r2SCAN+rVV10 run on initially clean β-Si3N4(10-10) with 6.0 H/nm² adsorbed, 1.32 nm² surface cell (remark: a rebuilt layer, which a real surface needn't reach; from a provisional projection) finished: mean ICOHP per H–Si bond, added H with 1 Si neighbours = -6.26 eV, ICOBI bond index of the H–Si bonds, averaged over added H with Si coordination number 1 = 0.84